Simulation summary

Within HSE06 hybrid DFT, the Sc-Sc pair (Sc_Hf–Sc_Hf) in ordered Hf0.5Zr0.5O2 [Pc, #7] (polar orthorhombic phase, Hf and Zr in alternate (001) planes, charge -1, spin 1/2, about C1 symmetry, nucleus: O with 1 Hf at 2.02 Å, 1 Zr at 2.12 Å and 1 Sc at 2.16 Å, 2.68 Å from the atom with the most spin) (remark: this charge is never the stable one) is found to have a ¹⁷O hyperfine coupling (A_xx + A_yy + A_zz)/3 of -6.27 MHz, an A_dip(¹⁷O) (A∥ = A_iso + 2A_dip) of -6.75 MHz, an integrated spin magnetization in the atom's Voronoi volume of 0.037 electrons, a s-projected spin magnetization within the atom's PAW sphere of 0.001 electrons and a p-orbital spin population in the atom's PAW sphere of 0.034 electrons. Within r2SCAN on HSE06 geometries, the Lu-C pair (Lu_Hf–C_O) in m-hafnium dioxide (charge +2, spin 1/2, on the O site with 3 Hf at a mean 2.08 Å, about C1 symmetry, nucleus: O with 4 Hf at 2.12 to 2.28 Å, 2.56 Å from the atom with the most spin) (remark: in a test radical the isotropic part was over 25% off the all-electron value) is found to have a ¹⁷O hyperfine coupling (A_xx + A_yy + A_zz)/3 of -11.3 MHz and an A_dip(¹⁷O) (A∥ = A_iso + 2A_dip) of -2.91 MHz. Within HSE06 hybrid DFT, Be on Al's site in alpha-Al2O3 [R-3c] (charge 0, spin 1/2, about C1 symmetry, nucleus: O with 3 Al at 1.87 to 2.00 Å, with the most spin) is found to have a ¹⁷O hyperfine coupling (A_xx + A_yy + A_zz)/3 of -51.8 MHz, an A_dip(¹⁷O) (A∥ = A_iso + 2A_dip) of -120 MHz, an e²qQ/h for ¹⁷O of -12.8 MHz, an EFG asymmetry parameter η of 0.22, an integrated spin magnetization in the atom's Voronoi volume of 0.772 electrons and a s-projected spin magnetization within the atom's PAW sphere of 0.012 electrons. Within PBEsol on HSE06 geometries, Al on Zr's site next to interstitial F in monoclinic ZrO2 [P21/c] (charge -1, spin 1/2, about C1 symmetry, nucleus: O with 3 Zr at 2.05 to 2.11 Å, 4.6 Å from the atom with the most spin) (remark: this charge is never the stable one) is found to have a ¹⁷O hyperfine coupling (A_xx + A_yy + A_zz)/3 of -4.17 MHz, an A_dip(¹⁷O) (A∥ = A_iso + 2A_dip) of -4.65 MHz, an e²qQ/h for ¹⁷O of -0.64 MHz and an integrated spin magnetization in the atom's Voronoi volume of 0.029 electrons. Within DD-PBE0 on HSE06 geometries, Al on Si's site next to Ti on Hf's site in HfSiO4 [I41/amd] (charge 0, spin 1/2, about Cs symmetry, nucleus: O with 1 Al at 1.83 Å, 1 Ti at 2.12 Å and 1 Hf at 2.41 Å, with the most spin) is found to have a ¹⁷O hyperfine coupling (A_xx + A_yy + A_zz)/3 of -52.4 MHz, an A_dip(¹⁷O) (A∥ = A_iso + 2A_dip) of -130 MHz, an e²qQ/h for ¹⁷O of -14.7 MHz and an integrated spin magnetization in the atom's Voronoi volume of 0.886 electrons. Within PBEsol on HSE06 geometries, Li on Ga's site next to a vacancy of O in β-Ga2O3 [C2/m] (charge -1, spin 1/2, on the O site with 3 Ga at a mean 1.91 Å and the Ga site with 6 O at a mean 2.00 Å, about C1 symmetry, nucleus: O with 3 Ga at 1.85 to 1.94 Å, 1.85 Å from the atom with the most spin) (remark: this charge is never the stable one) is found to have a ¹⁷O hyperfine coupling (A_xx + A_yy + A_zz)/3 of -42.5 MHz, an A_dip(¹⁷O) (A∥ = A_iso + 2A_dip) of -9.83 MHz, an e²qQ/h for ¹⁷O of 6.66 MHz and an integrated spin magnetization in the atom's Voronoi volume of 0.062 electrons.